DFT results

Compound & Symmetry & System & Theory & Remark & Result \\
\hline
aluminum-doped ZrO2, monoclinic P21/c polymorph, 6.25% cation-site substitution, 1.56% of O sites vacant as compensation & - & εxx = εyy = +2% referred to the polar phase's (001) plane, this phase's own lowest-energy orientation, one SQS realization, Zr30Al2O63 & HSE06 on r2SCAN+rVV10 geometries & not checked against measurements; the polar phase is strongly distorted & ΔE relative to the polar Pca2_1 film -88.8 meV per formula unit \\
HF2⁻-induced Si–Si cleavage of SiH2F-SiH3 in water (cluster model for Si) & - & 3 added explicit waters, c(etchant) = 1 mol/L, along the associative path & DLPNO-CCSD(T)/CBS//B3LYP-D4 plus ωB97M-V/SMD solvation & this method missed its lab check; the change with temperature is unreliable & log10 of the reaction rate per bond in 1/s from the Eyring equation at 80 °C with 1 M etchant 0.7 \\
decomposition of *H2 to 2 *H over PtSi(011) with Si termination (axis convention b < a < c) & - & - & harmonic transition-state theory on rev-vdW-DF2 & this method missed its lab check on barriers & log10 of the forward rate coefficient in s⁻¹ at 200 °C 6.1; log10 of the forward rate coefficient in s⁻¹ at 300 °C 6.7; log10 of the forward rate coefficient in s⁻¹ at 400 °C 7.1; log10 of the backward rate constant in site⁻¹ s⁻¹ at 300 °C and unit coverages -0.6; log10 of the reactive sticking coefficient at 300 °C -5.0 \\
Au & Fm-3m, no. 225 & cleavage along a (111) plane doped with In at Au sites, 1 In per 4 primitive in-plane unit cells (planar density 3.39 × 10¹⁴ cm⁻²), electrically neutral cell, fracture plane between layers 2.38 Å apart, In inside the crystal before fracture & r²SCAN & - & In Bader charge 0.94 e; shortest indium-gold distance 2.917 angstrom; expansion perpendicular to the sheet 0.10 angstrom \\
Si dangling bond back-bonded to three Si atoms near the Al2O3/Si(001) interface & - & 0.9 Å into the Si from interface 1, the upper (001) face of Si against Al2O3, total charge 0, reaction: Si• + H2 → Si-H + H & r2SCAN+rVV10 & one path at one site in one model; the bonds that change differ from those named; the released atom ends up bonded, not free; the same calculation in HSE06 missed its lab check & formation energy of the initial state from the neutral dangling bond and gas-phase H2 0.22 eV; transition-state energy relative to the isolated neutral dangling bond and gas-phase H2 1.17 eV; FS energy referenced to the separated reactants, neutral dangling bond and gas-phase H2 -0.36 eV; reaction energy for infinitely separated reactants and products 1.48 eV \\
adlayer of NH2 on the Si termination of MnP-type RhSi(011) in the b < a < c setting & - & simulation cell of 1.58 nm² in the surface plane & rev-vdW-DF2 & the surface itself rearranges & work function for an areal density of 7.6 adsorbates per nm² 3.40 eV; mean net charge per adsorbate from Bader analysis, coverage 7.6 per nm² -0.71 e; work function for an areal density of 10.1 adsorbates per nm² 3.25 eV; mean net charge per adsorbate from Bader analysis, coverage 10.1 per nm² -0.67 e; work function for an areal density of 12.6 adsorbates per nm² 2.70 eV; mean net charge per adsorbate from Bader analysis, coverage 12.6 per nm² -0.66 e \\
Si(100)-(2×1), with one H on each dimer atom & - & O atom (in C3H6O2; bonded to C, and to Si of the surface) of reacted EtCOOH (inserted into a surface Si-Si bond), coverage 0.85 per nm² & PBEsol ΔSCF on r2SCAN+rVV10 geometries & other products may be lower & binding energy Eb of the oxygen 1s level with respect to the vacuum level of the surface without adsorbates (calibrated to one measured line) 536.43 eV \\
gaseous CrO2Cl & - & name: chlorodioxochromium & ωB97M-V//ωB97X-D3(BJ) & - & Cr-centred 3d character of the orbital holding the additional electron in the structurally relaxed anion 53 %; O-centred 2p character of the orbital holding the additional electron in the structurally relaxed anion 31 %; Cl-centred 3p character of the orbital holding the additional electron in the structurally relaxed anion 10 %; residual weight of the relaxed anion's extra-electron orbital after projecting out the occupied free-atom shells 6 %; √⟨r²⟩ of the excess-electron orbital at the anion's equilibrium structure 1.4 angstrom \\